First-principles data

compound; symmetry; system; theory; remark; result
amorphous Ga-Zn-O with Ga:Zn = 1:2; -; "O atom (bonded to 1 Ga and 3 Zn; 3.66 Å from the defect) at interstitial H (charge +1; as a hydroxyl; nearest metals Ga at 2.5 Å, Zn at 2.6 Å, Zn at 2.7 Å, Ga at 2.8 Å and Zn at 3.0 Å)"; LAK on r²SCAN geometries; "such values missed their lab check; a learned potential made the glass; includes a lasting rearrangement of the glass"; ¹⁷O quadrupole coupling C_Q (eQV_zz/h) 4.70 MHz
monoclinic HfO₂; P2₁/c; Ta–C defect pair (Ta_{Hf}–C_{O}), charge 0, spin 1/2, on the O site with 4 Hf at a mean 2.20 Å, about C1 symmetry, nucleus: O with 3 Hf at 2.04 to 2.15 Å, 2.9 Å from the atom with the most spin; r²SCAN on HSE06 geometries; "this charge is never the stable one; in a test radical the isotropic part was over 25% off the all-electron value"; "¹⁷O A_iso -10.0 MHz; ¹⁷O anisotropic HFCC A_aniso (A∥ = A_iso + 2A_aniso) -4.49 MHz"
4H-SiC (P63mc) with V on 1.56% of the Si sites (7.6×10²⁰ cm⁻³); -; periodic array of neutral dopants, site beside 4 C (quasi-cubic), at the undoped r2SCAN lattice, site symmetry m; r2SCAN meta-GGA; "not checked against measurements; another form is close in energy, and other methods may prefer it"; "mean nearest-neighbour distance of vanadium 1.972 Å; shortest nearest-neighbour bond length at the vanadium atom 1.958 Å; largest first-shell V–neighbor separation 1.993 Å; distance of V from the ideal lattice position 0.05 Å; net magnetic moment per dopant 1 μB; average first-shell distance around the replaced atom in the undoped lattice 1.885 Å"
the reaction AlH3(N(CH3)3)* → AlH2(N(CH3)3)* + H* on Al-terminated θ-CuAl2(001) precovered with 6.2 I per nm²; -; 1.46 nm² cell; rev-vdW-DF2; "this method missed its lab check on clean surfaces' barriers; the layer rearranges into a higher form than its reference, and a lower one may exist"; barrier height from the adsorbed reactant to the transition state 0.54 eV
clean (0001) surface of cobalt; -; "C atom (bonded to H, 2 C and Mg; one of 3 alike) of intact adsorbed MgCp2, adsorption density 1.19 nm⁻²"; r²SCAN ΔSCF on r²SCAN+rVV10 geometries; "its lab check passed, but had no case like this; partly dissociated, with a bond stretched by over 18%; at best metastable, as a reacted form is lower"; C 1s BE (vs. E_F, one-point calibration to experiment) 284.40 eV
4H-SiC; P63mc; Ta on Si's site, 4H polytype, charge 0, spin 1/2, on the quasi-cubic site of Si, about C1 symmetry, nucleus: C with 3 Si at 1.87 to 1.88 Å and 1 Ta at 2.12 Å, 2.12 Å from the atom with the most spin; HSE06 hybrid DFT; not fully relaxed; "A(¹³C) principal value (smallest in magnitude) -13.3 MHz; middle principal component of the carbon-13 HFC tensor (ordered by magnitude) -16.5 MHz; ¹³C hyperfine tensor eigenvalue with the largest absolute value -17.8 MHz; part of the ¹³C hyperfine constant a_iso due to core-electron spin polarization 1.02 MHz"
ligand-exchange pathway from MoBr₄ + Al(CH₃)₃ to Mo(CH₃)Br₃ + Al(CH₃)₂Br in the gas phase; -; -; transition-state theory with Eckart tunneling on ωB97M-V//ωB97X-D3(BJ) (ωB97X-V for some structures); "not checked against measurements; in ωB97M-V at 300 °C it's limited by collisions, so only an upper bound; one step's saddle wasn't found in DFT; overstated, as the saddle lies below the reactants"; "log₁₀ of the rate coefficient in cm³ molecule⁻¹ s⁻¹ at 100 °C in the high-pressure limit -9.6; log₁₀ of the rate coefficient in cm³ molecule⁻¹ s⁻¹ at 200 °C in the high-pressure limit -9.5; log₁₀ of the rate coefficient in cm³ molecule⁻¹ s⁻¹ at 300 °C in the high-pressure limit -9.6; log₁₀ of the rate coefficient in cm³ molecule⁻¹ s⁻¹ at 400 °C in the high-pressure limit -9.9"
hafnium zirconium oxide HfZrO₄; Pc; vacancy–Sc defect pair (V_{O}–Sc_{Hf}), polar orthorhombic phase, Hf and Zr in alternate (001) planes, charge +2, spin 1/2, on the O site with 2 Hf and 1 Zr at a mean 2.11 Å, about C1 symmetry, nucleus: O with 2 Zr at 2.17 to 2.27 Å and 1 Sc at 2.24 Å, with the most spin; r²SCAN on HSE06 geometries; in a test radical the isotropic part was over 25% off the all-electron value; "¹⁷O A_iso -88.2 MHz; ¹⁷O anisotropic HFCC A_aniso (A∥ = A_iso + 2A_aniso) -109 MHz"
H-terminated Si(111) (one H per surface Si) after addition of 1.7 HF per nm²; -; recoil ejection of Si from the surface, kick along the outward normal to the Si atom and not to its ligands, which has 1 Si-Si, 2 Si-F and 1 Si-H bonds to the surface or its ligands and lies 0.65 Å below the highest atom, 1.15 nm² cell at 0 K; r2SCAN meta-GGA; Bader's method divides the host's own bonds unreliably; "net Bader charge of the kicked silicon atom prior to recoil 2.07 e; mean partial charge from Bader analysis on the silicon attached to it before momentum transfer 0.13 e"
aqueous conversion of [Zn(C5H7O2)2(H2O)2] (octahedral, singlet, ligand bound by 4 carbonyl O) to [Zn(C5H7O2)2(H2O)] (trigonal bipyramidal, singlet, ligand bound by 4 carbonyl O); -; "balanced by liquid water; ligand, in any protonation state: acetylacetonate"; PBE0-D3(BJ)/SMD//B3LYP-D4 with no outer waters; not checked against measurements; standard ΔG at 25 °C -6.9 kJ mol⁻¹
2H-WSe₂; -; H–O defect pair (Hᵢ–O_{Se}), 2H polytype, at the measured lattice, charge +1, C3v symmetry, local vibrational mode: the highest of 4, mainly a stretch of O-H; r2SCAN meta-GGA; -; "proportion of the vibrational mode's kinetic energy localised on the hydrogen of the defect 0.94; proportion of the vibrational mode's kinetic energy localised on the oxygen of the defect 0.06; polar angle θ of the displacement relative to c (defect H) 0 °"
SiH₂I/NiSi(111) (Ni/Si termination, acac precoverage 1.9 × 10¹⁴ cm⁻²); -; 1.54 nm² cell, acac: acetylacetonate; rev-vdW-DF2; -; "Bader charge on the adsorbate (net) -0.27 e; adsorption-induced work function change 0.09 eV; top harmonic vibrational frequency of the adsorbed species 2125 1/cm"